Calculated properties

optB88-vdW predicts that the (10-10) facet of 2H-SiC (P63mc) (13.4 Å film, hydrogen-capped) has an ionisation energy of 5.0 eV.